Simulation summary

SnGeO2 (P21) / vdW-DF3-opt2 / volume: 18.0 Å³/atom
junction with 1 atomic layers of ZnS sandwiched between Al and Si(110) / PBEsol line-up and work functions (HSE06 valence edge cancels) / pinning slope S: 0.16